First-principles data

We ran DFT-r2SCAN on the V_Ti⁰ defect in Ti₃₃Ge₂Si₁₃ [F222, No. 22] (Ti-rich) and found that its formation energy E_f is 0.18 eV.
We ran DFT-r2SCAN on the V_N⁰ defect in Sr₄In₂N [I4₁/amd, No. 141] (N-rich) and found that its formation energy E_f is 2.43 eV.
When the V_Hf⁰ defect in Hf₇O₈N₄ [P-1, No. 2] (Hf-rich) is calculated with DFT-r2SCAN, the formation energy E_f is 9.14 eV.
When the V_O⁰ defect in LaNiO₂ [P4/mmm, No. 123] (O-rich) is calculated with DFT-r2SCAN, the formation energy E_f is 4.86 eV.